crystal, symmetry, theory, result
SnTl2Cl6, Fm-3m, r²SCAN, ion-clamped dielectric constant (r²SCAN) 3.75
columbite Nb2CaO6, -, DD-r²SCANH with spin-orbit coupling, difference between the lowest direct and fundamental band gaps (E_dir − E_g) in DD-r2SCANH 0.07 eV
CaNiN, P42/mmc, GGA-PBE, density 4.19 g/cc; ΔE vs. competing phases -89 meV/atom; cohesive energy 4.65 eV/atom; total density of states (TDOS) at E_F 0.47 per eV per atom
Fe2KSe3, Cmcm, r²SCAN, volume per atom 26.0 Å³ per atom